Calculated properties

compound  case  functional  remark  Co 2p3/2 CLS relative to the substrate component [eV]
clean (0001) surface of cobalt  surface Co atom (bonded to 9 Co, and to Cl and Mo of the adsorbate; 0.1 Å above the adsorbate-free surface's top heavy atom; one of 2 alike) beside intact adsorbed MoOCl4, surface coverage 1.19 nm⁻²  PBEsol ΔSCF on r2SCAN+rVV10 geometries  its lab check passed, but had no case like this; at best metastable, as a reacted form is lower; about the mean of a spin-split line  -0.23